Simulation summary

Crystal & Symmetry & Case & Method & Remark & Result \\
\hline
C-type Y2O3 & - & Ca_Y-N_O, charge +1, spin 1/2, on the Y site with 6 O at a mean 2.28 Å, about C1 symmetry, nucleus: O with 4 Y at 2.22 to 2.35 Å, 3.01 Å from the atom with the most spin & HSE06 & the sign means little, as η is near 1 & ¹⁷O quadrupolar coupling constant CQ -0.54 MHz; nuclear quadrupole coupling asymmetry η 1 \\
gaseous HfCl(NH2) & - & name: amidochlorohafnium & G0W0@ωB97X-D3(BJ)//ωB97X-D3(BJ) & not checked against measurements; the spin-orbit correction may lower a closed shell slightly too much & ionisation energy of occupied level 1, counted from the highest, degenerate levels grouped 7.1 eV; ionisation energy of occupied level 2, counted from the highest, degenerate levels grouped 10.5 eV; ionisation energy of occupied level 3, counted from the highest, degenerate levels grouped 11.8 eV; ionisation energy of occupied level 4, counted from the highest, degenerate levels grouped 12.5 eV; ionisation energy of occupied level 5, counted from the highest, degenerate levels grouped 14.1 eV; ionisation energy of occupied level 6, counted from the highest, degenerate levels grouped 16.8 eV \\
gaseous MoCl6 & - & name: molybdenum hexachloride & binary-encounter-Bethe (BEB) theory on G0W0 levels//ωB97X-D3(BJ) & not checked against measurements & σ_max (total electron-impact ionization) 25.7 Å²; electron energy at the peak of the ionisation cross section 68 eV \\
amorphous 1:3:6 indium-gallium-zinc oxide & - & Ga atom (bonded to 5 O; to 4 O without the defect; 2.35 Å from the defect) at an O vacancy (charge +2; the missing O was bonded to 1 Ga and 3 Zn; nearest metals Zn at 1.7 Å, Ga at 2.3 Å, Ga at 2.6 Å, Zn at 2.8 Å and Zn at 2.8 Å) & HSE06 on r2SCAN geometries & such values missed their lab check; a learned potential made the glass; includes a lasting rearrangement of the glass & ⁷¹Ga quadrupole coupling C_Q (eQV_zz/h) 33.7 MHz \\
monoclinic HfO2 & P21/c & Ca on Hf's site next to Zr on Hf's site, charge -2 & r2SCAN & such values missed their lab check & initial-state ΔBE(O 1s) vs. defect-free crystal (single atom at r = 0.7 Å from defect center) -0.95 eV; initial-state ΔBE(O 1s) vs. defect-free crystal (single atom at r = 2.4 Å from defect center) -0.85 eV; O 1s binding energy shift from the defect-free crystal in the initial-state approximation, for one atom 2.5 Å from the defect centre (lower value of 2 site types at this distance) -0.94 eV; O 1s BE shift vs. defect-free bulk in the initial-state approximation (single atom 2.5 Å from the defect centre, higher-valued of 2 environments at this distance) -0.37 eV; initial-state ΔBE(O 1s) vs. defect-free crystal (single atom at r = 2.9 Å from defect center) -0.31 eV; initial-state O 1s core-level binding energy shift relative to pristine bulk for an atom 3.0 Å from the defect center (3rd highest value among 3 inequivalent site types at that distance) -0.80 eV \\
MgO & Fm-3m, No. 225 & P_Mg center, charge state +3 & PBEsol (partly with r2SCAN force constants) + T-matrix & not checked against measurements; the defect's scattering is probably a little low; a charged defect's resonance can depend on the cell's size & minimum resonant phonon-scattering frequency, sharp or broad, from the phase shifts δ(ω) 10 THz \\
wurtzite InN & P63mc & Ta on In's site, charge +2, no free-carrier scattering, 1e20 defects/cm³ & PBEsol (partly with r2SCAN force constants) + T-matrix and Boltzmann transport & the same calculation in r2SCAN missed its lab check on dopants that give free carriers; from a small supercell, whose images affect the defect strongly; the host's gap nearly or wholly closes in this functional & average inverse relaxation time for phonon-defect scattering at 0.5 THz (mass term only) 0.0074 ns⁻¹; average inverse relaxation time for phonon-defect scattering at 1 THz (mass term only) 0.14 ns⁻¹; average inverse relaxation time for phonon-defect scattering at 1.5 THz (mass term only) 0.96 ns⁻¹; average inverse relaxation time for phonon-defect scattering at 2 THz (mass term only) 5.7 ns⁻¹; average inverse relaxation time for phonon-defect scattering at 3 THz (mass term only) 17 ns⁻¹; average inverse relaxation time for phonon-defect scattering at 4 THz (mass term only) 12 ns⁻¹ \\
product complex for the gas-phase protonolysis reaction ReF6 + N2H4 → Re(NH2NH)F5 + HF & - & calculated as a doublet & ωB97M-V//ωB97X-D3(BJ) & not checked against measurements; spin-contaminated; strong spin-orbit coupling is left out & enthalpy change from the free reactants at 298 K -127.9 kJ mol⁻¹ \\
gas-phase protolysis Cu(iPr-amd) + H2O2 → Cu(OOH) + HiPr-amd & - & HiPr-amd: N,N'-diisopropylacetamidine, iPr-amd: N,N'-diisopropylacetamidinate & collision-limit rate theory on PW6B95-D3(BJ)//ωB97X-D3(BJ) & the same calculation in ωB97M-V missed its lab check on rates; no saddle was found, and the real rate may be far lower; the pair may be trapped as a complex & upper-bound log₁₀[k∞(100 °C)/(cm³ molec⁻¹ s⁻¹)] -14.4; upper-bound log₁₀[k∞(200 °C)/(cm³ molec⁻¹ s⁻¹)] -13.0; upper-bound log₁₀[k∞(300 °C)/(cm³ molec⁻¹ s⁻¹)] -12.0; upper-bound log₁₀[k∞(400 °C)/(cm³ molec⁻¹ s⁻¹)] -11.3 \\
gaseous NbF4(NEtMe)⁻ & - & doublet, anion of: (ethylmethylamido)tetrafluoroniobium & ωB97X-D3(BJ) & - & minimum Nb–F distance between central atom and ligand 1.918 Å; longest center-to-ligand Nb–F distance 2.001 Å; Nb–N distance 1.985 Å; narrowest F–Nb–F angle 89 degrees; ∠(F–Nb–F)_max 176 degrees; minimum bond angle θ(F–Nb–N) 91 degrees \\
clean diamond(001)-2×1 & - & neutral Al atom on C's site, 1.01 nm² cell & rev-vdW-DF2//r2SCAN+rVV10 & r2SCAN+rVV10 missed its lab check; a structure isn't fully relaxed; includes a rearrangement of the surface; its electronic state is in doubt; the dopant has lost some of that site's bonds & segregation energy from layer 9 to layer 2, negative if favorable -4.61 eV \\
reaction 5 MoH2Cp2(g) + Si3H8(g) → Mo5Si3(s) + 10 CpH(g) + 4 H2(g) & - & - & CCSD(T) with measured sublimation enthalpies and rev-vdW-DF2's formation energy of the solid & - & ΔHr at 298 K -4.44 eV \\
amorphous Hf0.5Zr0.5O2 on amorphous SiO2 & - & O atom (bonded to 3 Zr at 2.06 to 2.16 Å; 2.2 Å from the defect's centre; 5.6 Å into the amorphous Hf0.5Zr0.5O2 from the interface) at interstitial H (charge +1; 4.6 Å into the amorphous Hf0.5Zr0.5O2 from the interface) in a stack & r2SCAN ΔSCF on HSE06 geometries & atoms' shifts narrowly missed their lab check; one small model of the interface & oxygen 1s binding energy minus its average over the interior of the amorphous Hf0.5Zr0.5O2 lacking the defect -0.18 eV \\
diamond cubic Si & Fd-3m, No. 227 & In_Si-S_Si, charge 0, spin 1/2, about C3v symmetry, nucleus: Si with 4 Si at 2.35 to 2.36 Å, 3.86 Å from the atom with the most spin, mean of 3 alike & r2SCAN on HSE06 geometries & probably depends on the cell's size; the isotropic part lacks core polarization & isotropic hyperfine interaction with the ²⁹Si nucleus -13.9 MHz; anisotropic part b of the silicon-29 hyperfine interaction (where A∥ = a + 2b) -0.74 MHz \\
HBr adsorbed on β-Si3N4(0001) with 6.0 Si-H and 6.0 NH per nm² & - & coverage 0.67 per nm², intact & rev-vdW-DF2//r2SCAN+rVV10 & not checked against measurements; at best metastable, as a reacted form is lower in r2SCAN+rVV10 & energy of adsorption, negative when adsorption is favorable -0.33 eV \\
hydroxylated monoclinic ZrO2(-111), with 4.5 bridging OH per nm² & - & surface Zr atom (bonded to 8 O; 1.9 Å below the adsorbate-free surface's top heavy atom) beside intact adsorbed Si(nPr)(OMe)3, coverage 0.75 per nm² & r2SCAN ΔSCF on r2SCAN+rVV10 geometries & its lab check passed, but had no case like this; its calibration, in a metal, may not carry over; a bond of the surface opens; less sure for a transition metal in a compound & Zr 3d5/2 core ionization energy (relative to the vacuum level of the surface with no adsorbate, calibrated using one experimental peak) 186.31 eV \\